DFT (PBE) run on TiSeTe, sheet finished: ionization potential = 5.48 eV
DFT (PBE) run on GeSSe, freestanding sheet, in-plane uniaxial ε = +2.4%, ⊥ shortest lattice translation, other dimensions kept constant (remark: doubtful) finished: ionization potential = 5.74 eV
revPBE run on PtZrS2Se2, freestanding sheet (remark: doubtful) finished: ionization potential = 5.27 eV
DFT (PBE) run on Sn2TiS6, freestanding sheet finished: ionization potential = 6.44 eV